First-principles data

amorphous InGaZnO_x (In/Ga/Zn molar ratio 1/2/1), O atom (bonded to 2 Ga and 2 Zn; to 2 Ga and 1 Zn without the defect; 2.58 Å from the defect) at an O vacancy holding two H (charge +2; as one H on metal and a hydroxyl; the missing O was bonded to 2 Ga and 1 Zn; nearest metals Ga at 1.7 Å, Zn at 2.1 Å, Ga at 2.9 Å, Ga at 3.1 Å and Zn at 3.3 Å) | LAK on r2SCAN geometries (remark: such values missed their lab check; a learned potential made the glass; includes a lasting rearrangement of the glass; the sign means little, as η is near 1) | ¹⁷O C_Q 3.30 MHz
amorphous In-Ga-Zn oxide (In:Ga:Zn = 5:1:6), O atom (bonded to 2 In and 2 Zn at 2.01 to 2.18 Å), defect-free, quenched sample 7 | LAK on r2SCAN geometries (remark: such values missed their lab check; a learned potential made the glass) | ¹⁷O C_Q -2.28 MHz
amorphous InGaZnO_x (In/Ga/Zn molar ratio 1/4/1), O atom (bonded to 2 Ga and 1 Zn at 1.84 to 1.96 Å), sample 3, generated by quenching, no defect introduced | r2SCAN with semicore states (remark: such values missed their lab check; a learned potential made the glass) | ¹⁷O C_Q 5.52 MHz
amorphous In-Ga-Zn oxide (In:Ga:Zn = 3:2:1), O atom (bonded to 1 In, 1 Ga and 1 Zn; 3.24 Å from the defect) at an O vacancy (charge 0; the missing O was bonded to 1 In, 1 Ga and 2 Zn; nearest metals In at 1.7 Å, Zn at 1.9 Å, Zn at 2.2 Å, Ga at 2.6 Å and In at 3.6 Å) | LAK on r2SCAN geometries (remark: such values missed their lab check; a learned potential made the glass; includes a lasting rearrangement of the glass) | ¹⁷O C_Q 4.27 MHz